Q: What does QSGW give for aluminum silicide (Al6Si5) [R-3c, #167] (+1% uniaxial strain along [0001])?
A: The calculated minimum direct band gap is 1.297 eV.

Q: What does PET-OMAD-S (machine-learned potential) give for LaPt2Ga2 intermetallic [P4/nmm, #129]?
A: The E_form is -0.96 eV atom⁻¹.